Mo2BC (molybdenum boron carbide) (space group Cmcm, No. 63), r2SCAN structure, axes c < a < b by HSE06 + Boltzmann transport with a constant relaxation time (remark: the same calculation in r2SCAN missed its lab check on Hall coefficients for a constant mean free path; the lattice has imaginary phonons at 295 K in one or more functionals; so anisotropic that a polycrystal's value can lie far from the mean) => weak-field ordinary Hall coefficient at 295 K with the magnetic field along the a axis -1.92 ×10⁻¹⁰ m³/C, ordinary Hall coefficient for B ∥ b and ωcτ ≪ 1 at 295 K (RH < 0 for electrons) -1.33 ×10⁻¹⁰ m³/C, weak-field ordinary Hall constant at 295 K for a c-axis field (positive if hole-like) -2.67 ×10⁻¹⁰ m³/C, ordinary Hall effect (OHE) coefficient averaged over orientations at 295 K (weak field, negative for electrons) -1.98 ×10⁻¹⁰ m³/C
low-density amorphous InGaZnO4 (4.75 g/cm³), O atom (neighbours Ga at 1.81 Å (which has 4 O), Ga at 1.89 Å (4 O), Zn at 2.04 Å (4 O)), defect-free, quenched sample 4, 1 eV broadening, energy scale calibrated to ZnO's measured peak by r²SCAN with half a core hole (remark: not checked against measurements; a learned potential made the glass) => O K-edge σ_abs at peak 1 of 2 1.21 Mb, O K-edge absorption cross section at the 2nd of 2 peaks 1.11 Mb
bare (111)-oriented copper surface, C atom (bonded to 3 H and Si; one of 2 alike) of intact adsorbed SiMe2(NMe2)2, coverage 1.14 per nm² by PBEsol ΔSCF on r²SCAN+rVV10 geometries (remark: not checked against measurements; the hole is probably overscreened in this small cell) => C 1s XPS chemical shift vs. C bonded to 3 H and Si in BDMADMS vapor with the adsorbate-free surface's work function added -0.05 eV
Ru (0001), bare, H2O adsorbed on a full inhibitor layer of ethanol (bound by EtOH → C2H5O* + ½ H2; 5.7 per nm²), 1.57 nm² cell by RPBE//r²SCAN+rVV10 (remark: r2SCAN+rVV10 missed its lab check on layers' densities and losses; includes a rearrangement of the surface) => molecular adsorption energy (negative if bound) 0.09 eV